Ir [#225], free-standing 0.67 nm thick (111) film, slab of 3 atomic layers, ordered O adlayer (7.8 atoms/nm²) on the top surface; r2SCAN (remark: magnetic here, unlike the bulk, perhaps spuriously); separation of atomic planes 1 and 2 from the top after relaxation: 2.242 Å; separation of atomic planes 2 and 3 from the top after relaxation: 2.168 Å
Al3Sc [Pm-3m], free-standing 1.88 nm thick (110) film, 13 atomic layers, both faces Al-terminated; r2SCAN; separation of atomic planes 1 and 2 from the top after relaxation: 1.298 Å; separation of atomic planes 2 and 3 from the top after relaxation: 1.509 Å; separation of atomic planes 3 and 4 from the top after relaxation: 1.457 Å
cobalt silicide (CoSi2) [#225], free-standing 1.13 nm thick (110) film, slab of 6 atomic layers, ordered O adlayer (5 atoms/nm²) on the top surface; r2SCAN; separation of atomic planes 1 and 2 from the top after relaxation: 1.852 Å; separation of atomic planes 2 and 3 from the top after relaxation: 1.893 Å; separation of atomic planes 3 and 4 from the top after relaxation: 1.871 Å
Rh [#225], free-standing 0.44 nm thick (111) film, 2 monolayers; r2SCAN (remark: the relaxation wasn't fully converged; magnetic here, unlike the bulk, perhaps spuriously); separation of atomic planes 1 and 2 from the top after relaxation: 2.130 Å
intermetallic NiAl [#221], free-standing 3 nm thick (100) film, 21-layer slab, Al-terminated on both sides; r2SCAN; separation of atomic planes 1 and 2 from the top after relaxation: 1.325 Å; separation of atomic planes 2 and 3 from the top after relaxation: 1.492 Å; separation of atomic planes 3 and 4 from the top after relaxation: 1.443 Å
intermetallic RuAl [#221], free-standing 0.63 nm thick (110) film, 3 monolayers; r2SCAN; separation of atomic planes 1 and 2 from the top after relaxation: 2.084 Å; separation of atomic planes 2 and 3 from the top after relaxation: 2.084 Å
Ag [#225], free-standing 3.08 nm thick (100) film, 15 monolayers; r2SCAN; separation of atomic planes 1 and 2 from the top after relaxation: 2.009 Å; separation of atomic planes 2 and 3 from the top after relaxation: 2.057 Å; separation of atomic planes 3 and 4 from the top after relaxation: 2.057 Å
titanium silicide (TiSi2) [#70], free-standing 0.64 nm thick (001) film, thickness of 3 atomic layers, top surface covered by an ordered layer of adsorbed oxygen at 5.1 atoms nm⁻², lattice parameters ordered a < b < c; r2SCAN; separation of atomic planes 1 and 2 from the top after relaxation: 2.192 Å; separation of atomic planes 2 and 3 from the top after relaxation: 2.141 Å
Al [Fm-3m], free-standing 0.46 nm thick (111) film, 2 atomic layers; r2SCAN; separation of atomic planes 1 and 2 from the top after relaxation: 2.406 Å
cobalt silicide (CoSi) [#198], free-standing 2.41 nm thick (100) film, 44 atomic layers, both surfaces Co/Si-terminated and cleaved 0.87 Å above the next Co/Si layer; r2SCAN (remark: magnetic here, unlike the bulk, perhaps spuriously); relaxed interlayer distance between layers 1 and 2 from the top (negative because their order is reversed): -0.024 Å; separation of atomic planes 2 and 3 from the top after relaxation: 0.607 Å; separation of atomic planes 3 and 4 from the top after relaxation: 0.271 Å
MoP [P-6m2], free-standing 1.11 nm thick (0001) film, 7 atomic layers, both faces P-terminated; r2SCAN; separation of atomic planes 1 and 2 from the top after relaxation: 1.539 Å; separation of atomic planes 2 and 3 from the top after relaxation: 1.634 Å; separation of atomic planes 3 and 4 from the top after relaxation: 1.568 Å
Ru [#194], free-standing 2.35 nm thick (10-10) film, 20 atomic planes, both surfaces ending in Ru 0.78 Å above the adjacent plane as cut; r2SCAN (remark: magnetic here, unlike the bulk, perhaps spuriously); separation of atomic planes 1 and 2 from the top after relaxation: 0.687 Å; separation of atomic planes 2 and 3 from the top after relaxation: 1.544 Å; separation of atomic planes 3 and 4 from the top after relaxation: 0.775 Å
nickel silicide (NiSi2) [#225], free-standing 0.72 nm thick (100) film, 5-layer slab, Si-terminated on both sides; r2SCAN; separation of atomic planes 1 and 2 from the top after relaxation: 1.468 Å; separation of atomic planes 2 and 3 from the top after relaxation: 1.274 Å; separation of atomic planes 3 and 4 from the top after relaxation: 1.274 Å
Co [#225], free-standing 1.21 nm thick (100) film, 7 monolayers; PBEsol; separation of atomic planes 1 and 2 from the top after relaxation: 1.666 Å; separation of atomic planes 2 and 3 from the top after relaxation: 1.752 Å; separation of atomic planes 3 and 4 from the top after relaxation: 1.726 Å
intermetallic CuAl2 [#140], free-standing 0.75 nm thick (101) film, 12 atomic layers thick, terminated on each side by Al 0.34 Å above the next Cu plane before relaxation, ordered top-side H adsorption at 4.3×10¹⁴ atoms/cm²; r2SCAN; separation of atomic planes 1 and 2 from the top after relaxation: 0.148 Å; separation of atomic planes 2 and 3 from the top after relaxation: 0.570 Å; separation of atomic planes 3 and 4 from the top after relaxation: 1.092 Å
W [#229], free-standing 2.24 nm thick (110) film, 10 monolayers; r2SCAN; separation of atomic planes 1 and 2 from the top after relaxation: 2.163 Å; separation of atomic planes 2 and 3 from the top after relaxation: 2.253 Å; separation of atomic planes 3 and 4 from the top after relaxation: 2.243 Å
intermetallic IrAl [#221], free-standing 1.06 nm thick (110) film, slab of 5 atomic layers, ordered Cl adlayer (7.9 atoms/nm²) on the top surface; r2SCAN; separation of atomic planes 1 and 2 from the top after relaxation: 2.167 Å; separation of atomic planes 2 and 3 from the top after relaxation: 2.100 Å; separation of atomic planes 3 and 4 from the top after relaxation: 2.113 Å
Mo [#229], free-standing 3 nm thick (111) film, 33 monolayers; r2SCAN; separation of atomic planes 1 and 2 from the top after relaxation: 0.721 Å; separation of atomic planes 2 and 3 from the top after relaxation: 0.709 Å; separation of atomic planes 3 and 4 from the top after relaxation: 1.024 Å
Nb [#229], free-standing 2.35 nm thick (110) film, 10 monolayers; r2SCAN; separation of atomic planes 1 and 2 from the top after relaxation: 2.242 Å; separation of atomic planes 2 and 3 from the top after relaxation: 2.355 Å; separation of atomic planes 3 and 4 from the top after relaxation: 2.339 Å
Ta [#229], free-standing 1.4 nm thick (110) film, 6 monolayers; r2SCAN; separation of atomic planes 1 and 2 from the top after relaxation: 2.230 Å; separation of atomic planes 2 and 3 from the top after relaxation: 2.340 Å; separation of atomic planes 3 and 4 from the top after relaxation: 2.339 Å
Cu [#225], free-standing 0.76 nm thick (110) film, slab of 6 atomic layers, ordered F adlayer (5.5 atoms/nm²) on the top surface; r2SCAN; separation of atomic planes 1 and 2 from the top after relaxation: 1.247 Å; separation of atomic planes 2 and 3 from the top after relaxation: 1.236 Å; separation of atomic planes 3 and 4 from the top after relaxation: 1.276 Å
intermetallic CoAl [#221], free-standing 0.8 nm thick (110) film, 4 monolayers; PBEsol; separation of atomic planes 1 and 2 from the top after relaxation: 2.008 Å; separation of atomic planes 2 and 3 from the top after relaxation: 1.983 Å; separation of atomic planes 3 and 4 from the top after relaxation: 2.008 Å
niobium arsenide (NbAs) [#109], free-standing 1.77 nm thick (001) film, asymmetric slab of 12 atomic layers, ordered N adlayer (8.3 atoms/nm²) on the Nb-terminated top surface; r2SCAN; separation of atomic planes 1 and 2 from the top after relaxation: 1.213 Å; separation of atomic planes 2 and 3 from the top after relaxation: 1.921 Å; separation of atomic planes 3 and 4 from the top after relaxation: 0.979 Å
zirconium nitride (ZrN) [#225], free-standing 1.83 nm thick (100) film, 8 monolayers; r2SCAN; separation of atomic planes 1 and 2 from the top after relaxation: 2.263 Å; separation of atomic planes 2 and 3 from the top after relaxation: 2.297 Å; separation of atomic planes 3 and 4 from the top after relaxation: 2.287 Å
intermetallic RhAl [#221], free-standing 1.47 nm thick (110) film, 7 monolayers; r2SCAN; separation of atomic planes 1 and 2 from the top after relaxation: 2.107 Å; separation of atomic planes 2 and 3 from the top after relaxation: 2.099 Å; separation of atomic planes 3 and 4 from the top after relaxation: 2.100 Å
tungsten silicide (WSi2) [#139], free-standing 0.68 nm thick (110) film, slab of 3 atomic layers, ordered Cl adlayer (5.6 atoms/nm²) on the top surface; r2SCAN (remark: magnetic here, unlike the bulk, perhaps spuriously); separation of atomic planes 1 and 2 from the top after relaxation: 2.270 Å; separation of atomic planes 2 and 3 from the top after relaxation: 2.264 Å